ordered Hf0.5Zr0.5SiO4 (I-4m2)
functional: HSE03
computed widest band gap in the vicinity of the Fermi level: 6.343 eV
computed energy gap between occupied and unoccupied states: 6.343 eV

HfGeSi4N8 (Pm)
functional: GFN1-xTB (tight binding)
bulk modulus B: 155 GPa